{"formula": "MgTi2C", "sg": "R3m", "case": "(11-20) surface, 9.2 Å film", "xc": "PET-OMAD-S (machine-learned potential)", "specific surface energy [J m⁻²]": 2.2}
{"formula": "RbKAu2", "sg": "Amm2", "case": "(010) surface, 4.7 Å film", "xc": "r2SCAN", "VBM depth below vacuum [eV]": 1.9}
{"formula": "NbCoAl", "sg": "No. 38", "case": "neutral Co monovacancy (VCo) (site 1 of 3), 36-atom cell", "xc": "PBEsol+DMFT", "maximum long-time d-shell magnetic moment in the paramagnetic phase [μ_B]": 0.256, "maximum short-time (τ = 0) d-shell moment [μ_B]": 1.752}
{"formula": "WRuB4", "sg": "No. 187", "case": "W-site Hf (HfW), 1 in 4", "xc": "r2SCAN", "remark": "doubtful", "ΔE_sub [eV]": 1.0}
{"formula": "ZrVS4", "sg": "No. 7", "case": "S-site P (P_S) (site 3 of 4), 1 in 16", "xc": "HSE06", "net spin magnetic moment per cell [μ_B]": 3.022, "max. atomic spin moment ms [μ_B]": 1.328}
{"formula": "MgScZrIr", "sg": "No. 216", "xc": "SevenNet-l3i5+D3(BJ) (machine-learned potential)", "formation enthalpy [eV atom⁻¹]": -0.5}
{"formula": "sulphotsumoite (Bi3Te2S)", "case": "Te-site Cl (ClTe) (6-fold site), 1 in 12", "xc": "M05", "remark": "doubtful", "net spin magnetic moment per cell [μ_B]": 0.500, "max. atomic spin moment ms [μ_B]": 0.018}
{"formula": "ordered Mg0.5Cd0.5S (010) surface", "sg": "No. 59", "case": "13.2 Å film", "xc": "WC", "remark": "doubtful: it includes the strain energy of another functional's geometry", "specific surface energy [J m⁻²]": 0.5}
{"formula": "Ru3CoAl4", "sg": "No. 139", "xc": "r2SCAN+rVV10", "N(E) within ~0.2 eV of EF [states/eV per atom]": 0.601}
{"formula": "AuCu5Sn4Bi2", "sg": "P3m1", "case": "neutral Sn vacancy (site 2 of 4), 36-atom cell", "xc": "r2SCAN", "N(E) within ~0.4 eV of EF [states/eV per atom]": 0.371}
{"formula": "Zr2ZnC (001) surface", "sg": "No. 63", "case": "4.5 Å film", "xc": "BEEF-vdW", "vacuum work function [eV]": 3.6}
{"formula": "SiO2", "sg": "No. 1", "case": "Si-site vanadium (site 2 of 4), 1 in 16", "xc": "r2SCAN", "net spin magnetic moment per cell [μ_B]": 1, "max. atomic spin moment ms [μ_B]": 0.938}
{"formula": "Y3Sc2InN6", "sg": "No. 164", "case": "neutral Y-on-Sc antisite defect (YSc), 36-atom cell, from the pure elements", "xc": "HSE06", "remark": "doubtful: it includes the strain energy of another functional's geometry", "E_form [eV]": 0.3}
{"formula": "Hg3SSe2 (010) surface", "sg": "No. 9", "case": "19.3 Å film", "xc": "LDA", "E_vac − E_CBM [eV]": 5.4}
{"formula": "Ga4AlN2P3", "sg": "No. 160", "case": "Ga-site Ge (GeGa) (site 3 of 4), 1 in 12", "xc": "PBEsol", "remark": "doubtful: it relaxed to a cell whose proportions differ from the given one's by over 8%", "N(E) within ~0.4 eV of EF [states/eV per atom]": 0.096}
{"formula": "Y5PtSe4", "sg": "No. 139", "xc": "SOGGA", "remark": "doubtful: it includes the strain energy of another functional's geometry", "formation enthalpy [eV atom⁻¹]": -1.7}